Task: estimate the DFT (PBEsol) result for Ca3Ag2 (space group Immm).
Answer: a-axis length 4.611 angstrom, lattice parameter b 6.698 angstrom, lattice parameter c 9.062 angstrom, density 3.986 g/cm3 and mean NN distance 3.000 angstrom

Q: What does DFT (PBEsol) give for Al2SSe2 (space group Cm)?
A: The B0 is 32 GPa.

Q: What does DFT (r2SCAN) give for TaAgAl (space group Imma)?
A: The a-axis length is 5.190 angstrom, the lattice parameter b is 5.232 angstrom, the lattice parameter c is 7.186 angstrom, the density is 10.75 g/cm3, the mean NN distance is 2.699 angstrom and the average distance between Ag and its 6 nearest neighbours is 2.581 angstrom.

Task: estimate the PET-OMAD-S (machine-learned potential) result for KScSe2 (space group P-3m1).
Answer: volume 25.6 Å3/atom

Task: estimate the MN12-SX result for PbMoSe4 (space group I4_1/a).
Answer: calculated lowest direct bandgap 1.091 eV

Q: What does DFT (PBEsol) give for Cd4ZnS3Se2 (space group Imm2) (remark: doubtful)?
A: The mean high-frequency relative permittivity is 7.070, the average κL at 300 K is 5.025 W/m·K, the average lattice thermal conductivity of the isotopically pure crystal at 300 K is 5.110 W/m·K and the static refractive index n(0) averaged over directions is 2.659.

Q: What does MACE-MPA-0 (machine-learned potential) give for AuCuHgSnS4 (space group I-4)?
A: The formation energy from the elements is -0.20 eV per atom.

Q: What does PET-OMat-S (machine-learned potential) give for Hf2TiN (space group Immm)?
A: The B0 is 141 GPa.